Simulation summary

When a surface O atom (bonded to 3 Al, and to Nb of the adsorbate; level with the adsorbate-free surface's top heavy atom; one of 3 alike) beside intact adsorbed NbCl5 on pristine α-Al2O3(0001) (adsorption density 0.73 nm⁻²) is calculated with r2SCAN+rVV10 (remark: at best metastable, as a reacted form is lower), the minimum O–Al bond length is 1.80 Å, the distance from O to its farthest bonded Al neighbor is 2.03 Å and the distance from surface O to the bonded Nb atom of the adsorbate is 2.18 Å.